subsurface S interstitial at the Si-terminated PtSi(011) surface, b<a<c axes, S at 1.3 atoms per nm², lowest-energy site in the 2.37–4.73 Å depth range / rev-vdW-DF2 (remark: metastable, as a structure with a displaced host atom lies lower) / vibrational frequency of S in the fixed host (lowest of three modes) 332 cm⁻¹ / vibrational frequency of S in the fixed host (middle of three modes) 362 cm⁻¹ / vibrational frequency of S in the fixed host (highest of three modes) 409 cm⁻¹
the transition state for diffusion of S into the Al-terminated Al3Ta(110) surface, 1.4 S atoms/nm², between its most stable site on the surface and that 2.15 to 5 Å deep / rev-vdW-DF2 (remark: the saddle leads to a state with a displaced host atom) / vibrational frequency of S in the fixed host (lower of two modes across the path) 302 cm⁻¹ / vibrational frequency of S in the fixed host (higher of two modes across the path) 343 cm⁻¹
an extra S atom in amorphous Ti42Si8N50, in one cell, at the most stable site, with nearby atoms Si 2.19, Ti 2.31, Ti 2.56 Å away / DFT-r2SCAN (remark: a most stable site has a host atom moved to another place, and a lower one may have been missed; a learned potential made the glass) / vibrational frequency of S in the fixed host (lowest of three modes) 247 cm⁻¹ / vibrational frequency of S in the fixed host (middle of three modes) 255 cm⁻¹ / vibrational frequency of S in the fixed host (highest of three modes) 390 cm⁻¹